{"compound": "tetragonal intermetallic MoIr4Al5", "space_group": "P4/mmm", "method": "MACE-MPA-0 (machine-learned potential)", "lowest q = 0 optical phonon frequency ν_opt (minus sign if imaginary) [1/cm]": 58.94}
{"compound": "monoclinic intermetallic Ti2Pd3", "space_group": "C2/m", "method": "MACE-MPA-0 (machine-learned potential)", "lowest q = 0 optical phonon frequency ν_opt (minus sign if imaginary) [1/cm]": 110.8}
{"compound": "TaV2SiC4", "space_group": "P3m1", "system": "-2% biaxial strain in the (10-10) plane", "method": "PET-OMat-S (machine-learned potential)", "lowest q = 0 optical phonon frequency ν_opt (minus sign if imaginary) [1/cm]": 59.42}
{"compound": "CdZn3O4", "space_group": "P-4m2", "method": "r2SCAN", "lowest q = 0 optical phonon frequency ν_opt (minus sign if imaginary) [1/cm]": 64.31}
{"compound": "hexagonal Al5C3N", "space_group": "P63mc", "system": "uniaxially strained by +0.5% along [11-20]", "method": "PBEsol", "lowest q = 0 optical phonon frequency ν_opt (minus sign if imaginary) [1/cm]": 80.42, "direction-averaged optical dielectric constant": 7.278, "n∞ (orientational average)": 2.698}
{"compound": "YTiNO2", "space_group": "I212121", "method": "MACE-MPA-0 (machine-learned potential)", "lowest q = 0 optical phonon frequency ν_opt (minus sign if imaginary) [1/cm]": 37.25}
{"compound": "half-Heusler RuZrTe", "system": "uniaxially strained by +0.8% along [111]", "method": "N12", "lowest q = 0 optical phonon frequency ν_opt (minus sign if imaginary) [1/cm]": 185.2}
{"compound": "tetragonal intermetallic SrPt2GaAl", "space_group": "I-4m2", "method": "PBEsol", "lowest q = 0 optical phonon frequency ν_opt (minus sign if imaginary) [1/cm]": 93.14, "basal-plane ρe-ph at 300 K [μΩ cm]": 10.05, "ρph(300 K) along c [μΩ cm]": 19.67, "electron-phonon coupling strength λ": 0.377, "mean free path le of conduction electrons at 300 K [nm]": 9.756}
{"compound": "cubic intermetallic CuSnBi", "space_group": "F-43m", "method": "LDA", "lowest q = 0 optical phonon frequency ν_opt (minus sign if imaginary) [1/cm]": 86.08}
{"compound": "orthorhombic calcium tin oxide Ca2SnO4", "space_group": "Pbam", "system": "(001) in-plane biaxial strain of -3%", "method": "rigid-ion Morse (force field)", "lowest q = 0 optical phonon frequency ν_opt (minus sign if imaginary) [1/cm]": 98.32}
{"compound": "CrPt2", "space_group": "Immm", "method": "PBEsol", "remark": "not the ground state; doubtful", "lowest q = 0 optical phonon frequency ν_opt (minus sign if imaginary) [1/cm]": 110.9}
{"compound": "monoclinic rubidium potassium thallium iodide Rb2KTlI4", "space_group": "P2/m", "method": "r2SCAN", "lowest q = 0 optical phonon frequency ν_opt (minus sign if imaginary) [1/cm]": 23.41}
{"compound": "orthorhombic intermetallic ScHf4Ti", "space_group": "Amm2", "system": "(100) in-plane biaxial strain of -1.2%", "method": "PET-OMat-S (machine-learned potential)", "lowest q = 0 optical phonon frequency ν_opt (minus sign if imaginary) [1/cm]": 84.92}
{"compound": "tetragonal ZnLi2GeTe4", "space_group": "I-42m", "method": "MACE-MPA-0 (machine-learned potential)", "lowest q = 0 optical phonon frequency ν_opt (minus sign if imaginary) [1/cm]": 46.34}
{"compound": "AlIn3Sn2S2", "space_group": "C2", "method": "MACE-MPA-0 (machine-learned potential)", "lowest q = 0 optical phonon frequency ν_opt (minus sign if imaginary) [1/cm]": 45.79}
{"compound": "cubic intermetallic Ta2WCo", "space_group": "Fm-3m", "system": "at the lattice parameters of Ta2WRu", "method": "HSE06", "lowest q = 0 optical phonon frequency ν_opt (minus sign if imaginary) [1/cm]": 143.8}
{"compound": "tetragonal intermetallic CoAuSn4", "space_group": "P4/mmm", "method": "PBEsol", "lowest q = 0 optical phonon frequency ν_opt (minus sign if imaginary) [1/cm]": 61.46, "basal-plane ρe-ph at 300 K [μΩ cm]": 17.84, "ρph(300 K) along c [μΩ cm]": 16.89, "electron-phonon coupling strength λ": 0.344, "mean free path le of conduction electrons at 300 K [nm]": 8.961}
{"compound": "cubic intermetallic RuZn6", "space_group": "Fm-3m", "method": "PBEsol", "lowest q = 0 optical phonon frequency ν_opt (minus sign if imaginary) [1/cm]": 69.49, "electron-phonon coupling strength λ": 0.382, "mean free path le of conduction electrons at 300 K [nm]": 5.391}
{"compound": "Hf2ZrGa3", "space_group": "Cmmm", "system": "+2.25% biaxial strain in the (001) plane, other dimensions held", "method": "HSE06", "lowest q = 0 optical phonon frequency ν_opt (minus sign if imaginary) [1/cm]": 105.9}
{"compound": "tetragonal scandium aluminum phosphide ScAl4P5", "space_group": "I-4", "system": "at the lattice parameters of ScAl4As5", "method": "HSE06", "lowest q = 0 optical phonon frequency ν_opt (minus sign if imaginary) [1/cm]": 147.7}
{"compound": "Mg3CdZn2O6", "space_group": "P3m1", "method": "PBEsol", "lowest q = 0 optical phonon frequency ν_opt (minus sign if imaginary) [1/cm]": 41.00}
{"compound": "orthorhombic beryllium mercury zinc selenide BeHgZnSe3", "space_group": "Imm2", "method": "HSE06", "lowest q = 0 optical phonon frequency ν_opt (minus sign if imaginary) [1/cm]": 33.88}
{"compound": "chalcopyrite ZnGeAs2", "system": "uniaxially strained by -1% along [100]", "method": "r2SCAN", "lowest q = 0 optical phonon frequency ν_opt (minus sign if imaginary) [1/cm]": 74.40}
{"compound": "CsK3Au2As2", "space_group": "Pm", "method": "MACE-MPA-0 (machine-learned potential)", "lowest q = 0 optical phonon frequency ν_opt (minus sign if imaginary) [1/cm]": 34.40}